We ran r2SCAN on r2SCAN+rVV10 geometries on an O atom (in a molecule with no bond to the surface; bonded to H and C; donating an H bond to O) of intact adsorbed acetic acid on OH-terminated α-cristobalite SiO₂(101) bearing 4.9 single Si–OH groups per square nanometer (at a coverage of 0.61/nm²) and found that its atoms-in-molecules (AIM) charge on O in the ground state is -1.25 e, its Bader atomic charge q(O) in the core-hole final state, hole charge counted is -0.73 e and its ΔN_Bader of the adsorbate (core-hole state minus ground state, overestimates charge transfer) is 0.10.